Calculated properties

Calculations on a Si atom (bonded to 4 C at 1.87 to 1.93 Å; 1.0 Å into the 4H-SiC from the interface) in a stack of SiO₂ on a 4H-SiC(11̄00) substrate with HSE06 (remark: one small model of the interface) yield an IAO-derived net atomic charge q(Si) in the ground state of 1.06 e.

Calculations on a Si atom (bonded to 3 O at 1.62 to 1.63 Å and 1 Si at 2.55 Å; 1.3 Å from the defect's centre; 5.3 Å into the amorphous SiO2 from the interface) at an O vacancy (charge 0; 5.5 Å into the amorphous SiO2 from the interface) in a stack of (110)Si/SiO₂ structure with HSE06 (remark: one small model of the interface) yield an IAO-derived net atomic charge q(Si) in the ground state of 1.43 e.

Calculations on a Si atom (bonded to 1 H at 1.47 Å, 2 O at 1.62 to 1.63 Å and 1 Si at 2.33 Å; 1.4 Å into the amorphous SiO2 from the interface) in a stack of SiO₂ on the (110) surface of Si₀.₇₅Ge₀.₂₅ constrained in plane to the silicon lattice with HSE06 (remark: one small model of the interface) yield an IAO-derived net atomic charge q(Si) in the ground state of 1.20 e.